Computed values

KPbVBr6 (space group P-31c) by r²SCAN+U+rVV10 -> site moments (V) 1.86 μB
V2FeGe (space group P21/m) by r²SCAN -> site moments (Fe) 2.17 μB, site moments (Ge) -0.03 μB
SrNi2Ir (space group #160) by r²SCAN -> site moments (Ir) 0.29 μB
Li2SrNpF8 (space group #5) by r²SCAN -> site moments (Np) 2.62 μB
MnCo3Pt12 (space group #123) by r²SCAN -> site moments (Mn) 4.07 μB
PaPuMoO6 (space group #163) by r²SCAN -> site moments (Pa) 0.14 μB, site moments (Pu) 4.02 μB, site moments (Mo) 1.33 μB
Cr3FeP4 (space group #6) by r²SCAN -> site moments (Fe) 0.10 μB
EuY2Se3 (space group #164) by r²SCAN+rVV10 -> site moments (Eu) 6.83 μB
Fe3NiN (space group #221) by r²SCAN -> site moments (Fe) 2.57 μB, site moments (Ni) 0.85 μB, site moments (N) 0.05 μB
Rb3ScNp2Te6 (space group #12) by r²SCAN+rVV10 -> site moments (Sc) 0.03 μB, site moments (Np) 3.85 μB
Rb8CmO6 (space group #2) by r²SCAN+rVV10 -> site moments (Cm) 5.67 μB
BaCo2(PO4)2 (space group #148) by r²SCAN+U -> site moments (Co) 2.63 μB
BiCmV2O8 (space group I-4m2) by r²SCAN -> site moments (Cm) 6.45 μB
Ca2LaAlN (space group P4/mmm) by r²SCAN -> site moments (La) 0.03 μB, site moments (Al) 0.21 μB
Zr2Fe3Ge (space group #194) by r²SCAN -> site moments (Zr) -0.65 μB, site moments (Fe) 2.34 μB
paramontroseite VO2 by r²SCAN+U -> site moments (V) 0.80 μB